Simulation summary

Crystal	Space group	Method	Result
monoclinic Sc4NCl5	C2/m	r2SCAN meta-GGA	ε2^inter(0.5 eV) 0.58; ε2^inter(0.75 eV) 6.3; ε2^inter(1 eV) 10; ε2^inter(1.25 eV) 6.4; ε2^inter(1.5 eV) 8.9; ε2^inter(2 eV) 8.8
tetragonal PtNi	P4/nmm	r2SCAN meta-GGA	ε2^inter(0.5 eV) 109; ε2^inter(0.75 eV) 71; ε2^inter(1 eV) 47; ε2^inter(1.25 eV) 34; ε2^inter(1.5 eV) 30; ε2^inter(2 eV) 18
tetragonal Ir2Ti2Mg	P4/mbm	r2SCAN meta-GGA	ε2^inter(3 eV) 18; ε2^inter(5 eV) 14
Pd2TaIn	P4/mmm	r2SCAN meta-GGA	ε2^inter(3 eV) 13; ε2^inter(5 eV) 11
rhombohedral InZnAu4Sc2	R-3m	r2SCAN meta-GGA	ε2^inter(0.5 eV) 80; ε2^inter(0.75 eV) 43; ε2^inter(1 eV) 34; ε2^inter(1.25 eV) 24; ε2^inter(1.5 eV) 15; ε2^inter(2 eV) 9.8
rhombohedral MnHgSe2	R-3m	r2SCAN+rVV10	ε2^inter(3 eV) 11; ε2^inter(5 eV) 5.9
orthorhombic Ga2AuCu	Imm2	r2SCAN meta-GGA	ε2^inter(0.5 eV) 15; ε2^inter(0.75 eV) 19; ε2^inter(1 eV) 24; ε2^inter(1.25 eV) 67; ε2^inter(1.5 eV) 54; ε2^inter(2 eV) 33
rhombohedral In2AsSe	R-3m	r2SCAN meta-GGA	ε2^inter(0.5 eV) 20; ε2^inter(0.75 eV) 7.2; ε2^inter(1 eV) 3.4; ε2^inter(1.25 eV) 3.1; ε2^inter(1.5 eV) 3.6; ε2^inter(2 eV) 5.8